Computed values

compound & space group & case & method & remark & result \\
\hline
aluminum nitride (AlN) & P63mc & wurtzite phase, under uniaxial tensile stress in the [10-10] direction & RPBE & the same calculation in r2SCAN missed its lab check & ideal strength in tension (first peak of the true stress vs. strain curve) 39.8 GPa \\
tantalum mononitride (TaN) & Fm-3m & tensile axis ∥ [111], all other σ_ij = 0 & DFT (PBEsol) & the same calculation in r2SCAN missed its lab check; in r2SCAN the structure is unstable, or nearly so, even before it's strained; another distortion may set in much earlier; earlier instabilities weren't tested & ideal strength in tension (first peak of the true stress vs. strain curve) 104.7 GPa \\
tantalum metal (Ta) & Im-3m & tensile axis ∥ [221], all other σ_ij = 0 & r2SCAN meta-GGA & this method missed its lab check; in r2SCAN an instability sets in before the peak & ideal strength in tension (first peak of the true stress vs. strain curve) 26.6 GPa; σ_ideal/E 0.141 \\
gallium(III) nitride (GaN) & P63mc & WZ structure, constant hydrostatic P = 4 GPa, tension ∥ [2-1-10], other σ_ij relaxed, σ and ε referenced to the hydrostatic state at P & r2SCAN meta-GGA & not checked against measurements & ideal strength in tension (first peak of the true stress vs. strain curve) 39.5 GPa; critical engineering strain ε_c at peak tensile stress 23.8 % \\
GaAs & F-43m & in tension along [111], other stresses relaxed & HSE06 on r2SCAN geometries & the same calculation in r2SCAN missed its lab check & ideal tensile strength (ITS) estimate at the critical strain from r2SCAN 13.0 GPa \\
silicon carbide (SiC) & F-43m & tensile axis ∥ [110], all other σ_ij = 0 & RPBE & the same calculation in r2SCAN missed its lab check & ideal strength in tension (first peak of the true stress vs. strain curve) 50.9 GPa \\
copper (Cu) & Fm-3m & pulled along [111] under a steady isostatic pressure of 8 GPa, otherwise free to deform, stress and strain zeroed after pressurization & DFT (PBEsol) & not checked against measurements; in r2SCAN an instability sets in before the peak & ideal strength in tension (first peak of the true stress vs. strain curve) 33.2 GPa; critical engineering strain ε_c at peak tensile stress 25 % \\
Ir & Fm-3m & under a constant hydrostatic pressure of 8 GPa, in tension along [111], other stresses relaxed, stress and strain counted from the hydrostatic state & RPBE & not checked against measurements; in r2SCAN an instability sets in before the peak & ideal strength in tension (first peak of the true stress vs. strain curve) 50.4 GPa; critical engineering strain ε_c at peak tensile stress 17.5 % \\
perfect crystal of fcc Rh & - & pulled normal to (111) at 0 K with the lateral lattice held and no shear, in its smallest cell, which allows no slip & DFT (PBEsol) & not checked against measurements & theoretical tensile strength from the maximum of the normal stress–strain curve 44.3 GPa \\
Ni substituting for W at the Σ9 (114)[1-10] symmetric tilt grain boundary in bcc W & - & one Ni atom per 0.21 nm² of boundary, pulled along its normal at 0 K with the lateral lattice held, 34-site bicrystal 4.5 Å across at its narrowest with boundaries 13 Å apart & r2SCAN meta-GGA & not checked against measurements; usually a few % past an instability & theoretical tensile strength from the maximum of the normal stress–strain curve 31.3 GPa \\
silicon nitride (Si3N4) & P63/m & β-Si3N4 type, [10-10] tension, other stress components relaxed & RPBE & the same calculation in r2SCAN missed its lab check; the crystal gives way abruptly & ideal strength in tension (first peak of the true stress vs. strain curve) 53.7 GPa \\
Si substituting for Mo at the Σ3 (111)[1-10] symmetric tilt grain boundary in bcc Mo & - & Si boundary coverage Γ = 1/(0.17 nm²), extension normal to the boundary at 0 K with the in-plane lattice clamped, bicrystal with 30 sites, least width 4.5 Å and 14 Å between adjacent boundaries & DFT (PBEsol) & not checked against measurements; usually a few % past an instability & theoretical tensile strength from the maximum of the normal stress–strain curve 31.1 GPa \\
InP & F-43m & under a constant hydrostatic pressure of 8 GPa, in tension along [111], other stresses relaxed, stress and strain counted from the hydrostatic state & HSE06 on r2SCAN geometries & not checked against measurements & ideal tensile strength (ITS) estimate at the critical strain from r2SCAN 22.9 GPa \\
germanium (Ge) & Fd-3m & pulled along [111] under a steady isostatic pressure of 8 GPa, otherwise free to deform, stress and strain zeroed after pressurization & DFT (PBEsol) & not checked against measurements & ideal strength in tension (first peak of the true stress vs. strain curve) 19.0 GPa; critical engineering strain ε_c at peak tensile stress 18.7 % \\
molybdenum disilicide (MoSi2) & I4/mmm & C11b, uniaxial tension along [001] superimposed on a constant 8 GPa hydrostatic pressure, remaining stresses relaxed, stress and strain zeroed at the hydrostatic state & RPBE & not checked against measurements; in r2SCAN an instability sets in before the peak & ideal strength in tension (first peak of the true stress vs. strain curve) 40.0 GPa; critical engineering strain ε_c at peak tensile stress 20 % \\
indium(III) antimonide (InSb) & F-43m & tensile axis ∥ [100], all other σ_ij = 0 & HSE06 on r2SCAN geometries & the same calculation in r2SCAN missed its lab check & ideal tensile strength (ITS) estimate at the critical strain from r2SCAN 10.9 GPa \\
silicon (Si) & Fd-3m & tensile axis ∥ [221], all other σ_ij = 0 & DFT (PBEsol) & the same calculation in r2SCAN missed its lab check & ideal strength in tension (first peak of the true stress vs. strain curve) 18.7 GPa \\
calcium fluoride (CaF2) & Fm-3m & fluorite structure, uniaxial tension along [111], all other stress components relaxed & RPBE & the same calculation in r2SCAN missed its lab check; in r2SCAN an instability sets in before the peak & ideal strength in tension (first peak of the true stress vs. strain curve) 3.17 GPa \\
niobium mononitride (NbN) & Fm-3m & tensile axis ∥ [100], all other σ_ij = 0 & DFT (PBEsol) & the same calculation in r2SCAN missed its lab check; in r2SCAN the structure is unstable, or nearly so, even before it's strained; earlier instabilities weren't tested & ideal strength in tension (first peak of the true stress vs. strain curve) 31.9 GPa \\
TiN & Fm-3m & in tension along [111], other stresses relaxed & r2SCAN meta-GGA & this method missed its lab check; in r2SCAN an instability sets in before the peak & ideal strength in tension (first peak of the true stress vs. strain curve) 112.3 GPa; σ_ideal/E 0.245 \\
LN (LiNbO3) & R3c & LiNbO3 structure, under uniaxial tensile stress along [10-1-1] & DFT (PBEsol) & the same calculation in r2SCAN missed its lab check & ideal strength in tension (first peak of the true stress vs. strain curve) 7.59 GPa \\
Au & Fm-3m & in tension along [100], other stresses relaxed & r2SCAN meta-GGA & this method missed its lab check; in r2SCAN an instability sets in before the peak & ideal strength in tension (first peak of the true stress vs. strain curve) 12.9 GPa; σ_ideal/E 0.437 \\
carbon (C) & Fd-3m & pulled along [100] under a steady isostatic pressure of 8 GPa, otherwise free to deform, stress and strain zeroed after pressurization & RPBE & not checked against measurements & ideal strength in tension (first peak of the true stress vs. strain curve) 213.0 GPa; critical engineering strain ε_c at peak tensile stress 37.5 % \\
aluminum (Al) & Fm-3m & uniaxial tension along [111] superimposed on a constant hydrostatic tensile stress of 2 GPa, other stress components relaxed, stress and strain relative to the hydrostatic state & RPBE & not checked against measurements; in r2SCAN an instability sets in before the peak & ideal strength in tension (first peak of the true stress vs. strain curve) 8.30 GPa; critical engineering strain ε_c at peak tensile stress 27.5 % \\